Calculated properties

Compound; Symmetry; Functional; Remark; ΔH_mix relative to K4OBr2 (I4/mmm) and Na4OBr2 (I4/mmm) [meV per atom]
K3NaOBr2; I4mm; PBEsol; doubtful: the cell and its end members may not have kept one structure; 38.65